DFT results

We ran revTPSS on Hg substituting for Al in Al2CS in P-4m2 (1 in 16) (remark: doubtful: it includes the strain energy of another functional's geometry) and found that its substitution energy is 3.62 eV.

When Pb incorporated on the Sb sublattice (PbSb) in cubic PdSbF<sub>6</sub> in Fm-3m (substituted fraction x = 1/4) is calculated with MACE-MPA-0 (machine-learned potential), the substitution energy is 0.82 eV.